Within DFT-HSE06, FeMnAl2 in P4/mmm, no. 123 is found to have a DOS within ~0.4 eV of EF of 0.340 states/eV per atom, a degree of spin polarisation around EF of -25.53 % and a highest spin moment of any atom of 3.570 μ_B. Within r2SCAN+SOC, La6Ir2PtNi in R3, no. 146 is found to have a DOS within ~0.4 eV of EF of 0.749 states/eV per atom.